Ni₂Pt₂Al (C2/m)
functional: GGA-PBEsol
Debye characteristic temperature from elastic data: 326.6 K

Cs₃SbS₃ (R3m)
functional: GGA-PBEsol
Debye characteristic temperature from elastic data: 106.3 K